First-principles data

Compound & Symmetry & Functional & Result \\
\hline
C$_6$H$_4$Cu$_2$N$_4$S$_2$ & P2$_1$/c & r²SCAN+rVV10 & electron band mass 5.10 m_0 \\
Pd4CuAgAu2 & P4/mmm & HSE06 & computed energy band gap 0.00 eV \\
C$_{20}$H$_{13}$BrO$_2$S & P-1 & r²SCAN+rVV10 & density-of-states mass of conduction electrons 6.5 m_0; effective density of states at the conduction band edge at 300 K 4.1e+20 cm^-3; energy separation to the next conduction band 0.00 eV; effective hole mass 5.2 m_0; DOS effective mass m*$_{DOS}$ (holes) 7.0 m_0; VB effective density of states at 300 K 4.7e+20 cm^-3 \\
Li$_3$Au & Fm-3m & r2SCAN & mean imaginary dielectric constant ε₂ due to interband transitions at wavelengths of 800 to 2500 nm 37 \\
Eu$_2$NiO$_4$ & I4/mmm & r²SCAN+U & saturation magnetisation μ_0M_s 1.51 T; spin polarisation at the Fermi level 85 % \\
Mg$_7$Ag$_2$Zn$_2$ & Imm2 & r2SCAN & average volume of magnesium atoms by Bader partitioning 8.4 Å3; average volume of silver atoms by Bader partitioning 40.4 Å3; average volume of zinc atoms by Bader partitioning 39.6 Å3 \\
CaAg$_2$SiTe$_4$ & I-42m & r²SCAN+rVV10 & computed dE_g^dir/d ln V -2.22 eV; hydrostatic bulk modulus 33.8 GPa \\
HfNi$_9$Al$_2$ & P4/mmm & r2SCAN & N(E$_F$) with SOC 0.58 per eV per atom; cohesive energy with SOC 4.97 eV atom⁻¹ \\
BaH$_2$Cl$_4$ & Fddd & r²SCAN+rVV10 shifted to the HSE06 gap & photon energy hν at the 1 per micron onset of direct absorption 6.99 eV; computed absorption onset relative to the band gap 0.06 eV; photon energy hν at the 10 per micron onset of direct absorption 7.21 eV; α$_{dir}$(589 nm) 0.00 per μm; ideal PCE at 0.5 μm absorber thickness (direct transitions only) 0.0 % \\
Hf$_3$Pd$_3$Al$_2$ & P6$_3$/mcm & r2SCAN & volume-normalized absorption cross section of a small nanosphere in water (400–700 nm) 15 μm²/μm³; volume-normalized absorption cross section of a small nanosphere in water (700–1350 nm) 4.8 μm²/μm³ \\
BaSrZrSnO6 & F-43m & HSE06 & computed energy band gap 6.02 eV \\
Sc$_6$InS$_4$ & Cmcm & r2SCAN & elastic stiffness C11 151 GPa; elastic stiffness C12 73.3 GPa; elastic stiffness C13 53.6 GPa; elastic stiffness C22 134 GPa; elastic stiffness C23 66.6 GPa; elastic stiffness C33 160 GPa \\